Computed values

According to optB88-vdW//r²SCAN+rVV10, bis(acetylacetonato)dicarbonylruthenium adsorbed on a full inhibitor layer of butanethiol (bound by BuSH → C4H9S* + ½ H2; 5.6 per nm²) on bare TiN(100) surface (1.78 nm² cell) (remark: not checked against measurements; the reference layer relaxed to a lower form) has a non-dissociative adsorption energy (negative if bound) of -0.65 eV.